Task: estimate the r2SCAN result for a (101)-oriented surface of Rh5Cu (space group P4/mmm) (5.2-Å-thick slab).
Answer: density of states N(E) averaged over approximately EF ± 0.2 eV 1.712 states/eV per atom

Q: What does r2SCAN+D3(BJ) give for Hf2NbTe6 (space group C2/m)?
A: The density of states N(E) averaged over approximately EF ± 0.2 eV is 0.471 states/eV per atom.

Task: estimate the v2-sregTM result for AgCu2Al4 (space group I4mm).
Answer: density of states N(E) averaged over approximately EF ± 0.2 eV 0.333 states/eV per atom

Task: estimate the AM05 result for a (11-20)-oriented surface of Nb4AlC2As (space group P-6m2) (6.4-Å-thick slab).
Answer: density of states N(E) averaged over approximately EF ± 0.2 eV 0.665 states/eV per atom

Task: estimate the HSE06 result for V5Au (space group Cmmm).
Answer: density of states N(E) averaged over approximately EF ± 0.2 eV 0.598 states/eV per atom

Task: estimate the PBEsol result for a (111)-oriented surface of Fr2TaCl6 (space group Fm-3m) (18.0-Å-thick slab).
Answer: density of states N(E) averaged over approximately EF ± 0.2 eV 1.241 states/eV per atom

Q: What does PBEsol give for a (0001)-oriented surface of Mn2Ga2Sn (space group P-3m1) (14.9-Å-thick slab)?
A: The density of states N(E) averaged over approximately EF ± 0.2 eV is 0.685 states/eV per atom, the spin polarization near the Fermi level is -33.20 % and the largest local magnetic moment (spin contribution) is 2.648 μB.

Q: What does HISS give for a (10-10)-oriented surface of Hf3IrAu2Al3 (space group P-62m) (5.8-Å-thick slab)?
A: The density of states N(E) averaged over approximately EF ± 0.2 eV is 0.492 states/eV per atom.

Task: estimate the BEEF-vdW result for Hf2PtAu (space group P21/m).
Answer: density of states N(E) averaged over approximately EF ± 0.2 eV 0.671 states/eV per atom

Q: What does WC give for a (110)-oriented surface of CrMn2Si (space group P4/mmm) (3.9-Å-thick slab) (remark: doubtful: the average over energy may be far from the value at the Fermi level itself, and can even change the other way)?
A: The density of states N(E) averaged over approximately EF ± 0.2 eV is 0.743 states/eV per atom.

Q: What does r2SCAN+SOC give for the (11-20) surface of Cu4GaTe5 (space group R3m) (8.3 Å film)?
A: The density of states N(E) averaged over approximately EF ± 0.2 eV is 0.495 states/eV per atom.

Q: What does LDA give for a (101)-oriented surface of Ba2Zn (space group I4/mcm) (11.0-Å-thick slab)?
A: The density of states N(E) averaged over approximately EF ± 0.2 eV is 1.172 states/eV per atom.